First-principles data

tetragonal ZnCa₄O₅ (I4) (+1% biaxial strain parallel to (001)) was studied in hybrid DFT (HSE06), where its calculated band gap equals 4.7 eV.
SrMg2Te3 (P-3m1) was studied in HSE12s, where its calculated band gap equals 1.7 eV.